DFT results

tetragonal Ag4Lu (space group I4/m, tetragonal)
functional: r²SCAN
mean Bader atomic volume of lutetium: 14.4 Å3
mean Bader atomic volume of silver: 19.7 Å3